First-principles data

BaTiF6 (space group Cmme), on the lattice of BaZrF6 by HSE06 hybrid DFT => computed minimum vertical band gap 6.072 eV
RbCa2Cl5 (space group Immm) by r2SCAN meta-GGA => low-frequency dielectric constant 8
TaB (space group Cmcm) by PET-OMAD-S (machine-learned potential) => Voigt–Reuss–Hill shear modulus 198.7 GPa, isotropic Young's modulus in the Voigt–Reuss–Hill (VRH) scheme 477.4 GPa, ν (Hill average) 0.201, v_L (polycrystal) 6.091 km/s, S-wave velocity of the polycrystalline material 3.725 km/s, θ_D from the mean sound velocity 548.6 K
TiV2 (space group Fd-3m) by DFT (PBEsol) (remark: without LO-TO splitting) => top zone-centre optical mode 331 1/cm
O1-NiO2 (space group P-3m1), +4.5% shear strain between [11-20] and [0001] by LDA (VWN) => computed bandgap 0.9 eV
TaMoRu3Pt3 (space group P-6m2) by DFT (PBEsol) => DOS near E_F (about ±0.2 eV) 0.575 states/eV per atom, Voigt–Reuss–Hill shear modulus 157.0 GPa, isotropic Young's modulus in the Voigt–Reuss–Hill (VRH) scheme 403.6 GPa, elastic stiffness c11 511.2 GPa, elastic stiffness c12 220.7 GPa, elastic stiffness c13 189.5 GPa
KNaLiVSe4 (space group I-4) by r2SCAN meta-GGA (remark: doubtful: the cell and its end members may not have kept one structure) => energy of mixing ΔE_mix (reference states: KNa2VSe4 and KLi2VSe4, both in space group I-42m) -6.381 meV atom⁻¹
NbIrCo4 (space group F-43m) by r2SCAN meta-GGA => total magnetic moment per atom 1.3 μB per atom